Calculated properties

We ran r²SCAN on orthorhombic CaGaB3O7 in Cmme, orthorhombic (for T = 600 K) and found that its lattice thermal conductivity along the a axis is 4.5 W m-1 K-1, its κL along b is 5.5 W m-1 K-1 and its lattice thermal conductivity along [001] is 3.6 W m-1 K-1.